Crystal  Case  Method  C$_{Q}$(⁷³Ge) [MHz]  Site spin magnetisation (Voronoi-cell integration) [electrons]
rutile GeO$_{2}$  Co at the Ge position (Co$_\text{Ge}$), charge -2, spin 3/2, about D2h symmetry, nucleus: Ge with 6 O at 1.81 to 1.93 Å, 3.43 Å from the atom with the most spin, mean of 4 alike  r²SCAN on HSE06 geometries  32.0  0.002